DFT results

Ti3Pd2Zn (space group P4mm) was studied in DFT-r2SCAN, where its average QTAIM atomic volume of Ti equals 12.2 Å^3, its average QTAIM atomic volume of Pd equals 20.3 Å^3 and its average QTAIM atomic volume of Zn equals 15.1 Å^3.